Computed values

Compound & Symmetry & Functional & Remark & Enthalpy of mixing ΔH$_{mix}$ from the Pm-3m end members Pb$_4$SeS$_3$ and Sn$_4$SeS$_3$ [meV atom⁻¹] \\
\hline
SnPb3SeS3 & Pm-3m & PBE & doubtful: the cell and its end members may not have kept one structure & 9.717 \\
Sn3PbSeS3 & P4/mmm & PBE & doubtful: the cell and its end members may not have kept one structure & 6.900 \\